DFT results

* (20-1)-oriented Al4GeO8 surface (space group C2/m), O termination above Al: r2SCAN meta-GGA energy of filled surface states above the top of the valence band 0.95 eV, isotropic surface stress f (tensile positive) 1.4 N/m
* Sr3LaP3 (space group P213), (210) surface, ending in SrLa over P: r2SCAN+rVV10 energy of filled surface states above the top of the valence band 0.17 eV, depth of empty surface states below the conduction band minimum 0.77 eV, isotropic surface stress f (tensile positive) -0.2 N/m
* (100)-oriented RbNaO surface (space group P4/nmm), RbNaO termination above RbNaO: r2SCAN meta-GGA energy of filled surface states above the top of the valence band 0.11 eV, depth of empty surface states below the conduction band minimum 1.19 eV, isotropic surface stress f (tensile positive) 0.4 N/m
* (100)-oriented AlAsO4 surface (space group I-4), O termination above O and AlAs: r2SCAN meta-GGA energy of filled surface states above the top of the valence band 1.72 eV, isotropic surface stress f (tensile positive) 1.9 N/m